Calculated properties

compound & space group & system & theory & strain normal to the (0001) plane [%] \\
\hline
ordered Hg₀.₇₅Zn₀.₂₅S₀.₅Te₀.₅ & P3m1 & -2.4% biaxial strain in the (0001) plane & r2SCAN & 1.807 \\
TiPt₂S₂Se₄ & P-3m1 & -1% biaxial strain in the (0001) plane & r²SCAN+D3(BJ) & 1.695 \\
Hf₂NbS₃Te₃ & P3m1 & -3% biaxial strain in the (0001) plane & r²SCAN+D3(BJ) & 1.372 \\
Sn5S6Te4 & P3m1 & +0.8% biaxial strain in the (0001) plane & r²SCAN+D3(BJ) & -0.803 \\